| crystal | case | method | remark | binding energy (positive if bound) relative to interstitial H 5.0 Å into the Al0.25Ga0.75N (Fermi level at the VBM of Al0.25Ga0.75N) [eV] | binding energy (positive if bound) relative to interstitial H 5.0 Å into the Al0.25Ga0.75N (Fermi level at mid-gap of Al0.25Ga0.75N) [eV] | binding energy (positive if bound) relative to interstitial H 5.0 Å into the Al0.25Ga0.75N (Fermi level at the CBM of Al0.25Ga0.75N) [eV] |
|---|---|---|---|---|---|---|
| Mg on Ga's site with added H near the interface of Al2O3 on Al0.25Ga0.75N(0001) | 3.5 Å into the Al0.25Ga0.75N from interface 1, the Ga face, (0001), of Al0.25Ga0.75N against Al2O3 | DFT (r2SCAN) | one site in one model; its depth differs with its charge; not checked against measurements | 1.25 | 1.37 | 0.18 |